| Compound | System | Theory | Remark | log10 of the equilibrium site occupancy (fraction of sites) by the intact molecule at 250 °C, neglecting reactions |
|---|---|---|---|---|
| methylated amorphous SiO$_{2}$ as a model for SiOCH, with 2.8 Si–CH$_{3}$ nm⁻² and 1.4 OH nm⁻² | MoOCl4 adsorbed, 1.45 nm² periodic slab, gas held at 10 Pa | transition-state theory on ωB97M-V//r2SCAN+rVV10 | not checked against measurements; one patch of a glass that a learned potential made; the slab may have a lower form | -6.1 |
| clean (100)-oriented TiN surface | bis(tert-butylimido)bis(dimethylamido)molybdenum adsorbed on a full inhibitor layer of bis(dimethylamino)dimethylsilane (bound by SiMe2(NMe2)2 → SiC4H12N* + C2H6N*; 1.1 per nm²), 1.78 nm² periodic slab, gas held at 10 Pa | transition-state theory on optB88-vdW//r2SCAN+rVV10 | not checked against measurements; with estimated vibrations | -6.3 |
| bare Mo(110) | bis(ethylbenzene)molybdenum adsorbed on a full inhibitor layer of ethanol (bound by EtOH → C2H5O* + ½ H2; 5.9 per nm²), 1.54 nm² cell, gas at 10 Pa | transition-state theory on optB88-vdW//r2SCAN+rVV10 | not checked against measurements; with estimated vibrations | -9.2 |
| Cu$_{2}$O(100) with bridging OH at an areal density of 5.6/nm², standing in for copper's native oxide | HfCl4 adsorbed on a full inhibitor layer of butylphosphonic acid (bound by BuPO3H2 + OH* → PC4H10O3* + H2O; 5.6 per nm²), less one molecule per cell,, 1.43 nm² periodic slab, gas held at 10 Pa | transition-state theory on r2SCAN+rVV10 | not checked against measurements; the adsorbed precursor has a lower state, perhaps behind a barrier; the reference layer relaxed to a lower form; with estimated vibrations | -8.6 |
| amorphous Si$_{3}$N$_{4}$ with 4.3 NH$_{2}$ and 4.3 NH per 100 Å² of surface | HfCl4 adsorbed on a full inhibitor layer of acetylacetone (enol) (bound by Hacac + NH2* → C5H7O2* + NH3; 3.4 per nm²), 1.16 nm² periodic slab, gas held at 10 Pa | transition-state theory on ωB97M-V//r2SCAN+rVV10 | not checked against measurements; one patch of a glass that a learned potential made; the slab has a lower form; with estimated vibrations | -1.0 |
| clean W(110) surface | bis(ethylcyclopentadienyl)ruthenium adsorbed on a full inhibitor layer of (dimethylamino)trimethylsilane (bound by SiMe3(NMe2) → SiC5H14N* + ½ H2; 2.0 per nm²), less one molecule per cell,, 1.48 nm² periodic slab, gas held at 10 Pa | transition-state theory on rev-vdW-DF2//r2SCAN+rVV10 | not checked against measurements; with estimated vibrations | -1.0 |
| amorphous HfO$_{2}$ film surface with an areal OH density of 6.7/nm² | H2O adsorbed on a full inhibitor layer of trichloro(propyl)silane (bound by Si(nPr)Cl3 + H* → SiC3H7Cl2* + HCl; 2.5 per nm²), 1.19 nm² periodic slab, gas held at 10 Pa | transition-state theory on optB88-vdW//r2SCAN+rVV10 | r2SCAN+rVV10 missed its lab check on layers' densities and losses; one patch of a glass that a learned potential made | -5.4 |
| amorphous Al$_{2}$O$_{3}$ film surface with an areal OH density of 7.2/nm² | dichlorodimethylsilane adsorbed, 1.11 nm² periodic slab, gas held at 10 Pa | transition-state theory on r2SCAN+rVV10 | not checked against measurements; one patch of a glass that a learned potential made; the slab has a lower form | -5.4 |
| clean Cu(111) surface | H2O adsorbed on a full inhibitor layer of butylphosphonic acid (bound by BuPO3H2 → PC4H10O3* + ½ H2; 5.4 per nm²), 1.48 nm² periodic slab, gas held at 10 Pa | transition-state theory on r2SCAN+rVV10 | this method missed its lab check on layers' densities and losses; includes a rearrangement of the surface | -11.5 |
| clean Ru(0001) surface | HfCl4 adsorbed on a full inhibitor layer of pyridine (bound by pyridine → pyridine*; 2.5 per nm²), less one molecule per cell,, 1.57 nm² periodic slab, gas held at 10 Pa | transition-state theory on optB88-vdW//r2SCAN+rVV10 | not checked against measurements; with estimated vibrations | 0.0 |
| AlN(0001) fully covered by NH$_{2}$ and NH$_{3}$ in a 3:1 ratio, one per top Al site | MoCl5 adsorbed, 1.00 nm² periodic slab, gas held at 10 Pa | transition-state theory on HSE06-D3(BJ)//r2SCAN+rVV10 | not checked against measurements; includes a surface proton's move; the polar slab has an unscreened field | -0.2 |